Computed values

HSE06+D3(BJ) gives zirconium tin titanium telluride (Zr2SnTiTe8) [C2/m, no. 12] (+3% biaxial strain parallel to (001)) a theoretical band gap of 0.00 eV.